Calculated properties

p-OSG (SiCOH) with 2 CH3 per 3 Si (cell composition Si27C18O45H54), reaction Si-CH3 + H2 → Si-H + CH4 of one molecule with one Si-CH3 bond, at one 1.84 Å bond picked for a low transition state, with the attacked Si bonded to 3 O and 1 C, and the leaving C to 3 H and 1 Si at angles of 110°, 111° and 111° to the bond / r2SCAN on r2SCAN+rVV10 geometries (remark: barely checked against measurements; the glass is a bond-switching model; other bonds change too; probably about 0.2 eV too low, to judge by coupled cluster on molecules) / barrier height ΔE‡ relative to the infinitely separated molecule and glass 2.98 eV / ΔE‡ relative to the molecule's lowest minimum beside the bond 2.98 eV
a-InGaZnO4 (low density, 4.75 g/cc), O atom (bonded to 2 Ga and 1 Zn; 2.89 Å from the defect) at an O vacancy holding two H (charge 0; as two H on metals; the missing O was bonded to 1 In, 1 Ga and 1 Zn; nearest metals Ga at 2.0 Å, Zn at 2.2 Å, In at 2.2 Å, Ga at 3.0 Å and Zn at 3.7 Å) / r2SCAN meta-GGA (remark: such values missed their lab check; a learned potential made the glass) / ¹⁷O quadrupole coupling constant (C_Q) 4.81 MHz / quadrupole asymmetry parameter η 0.14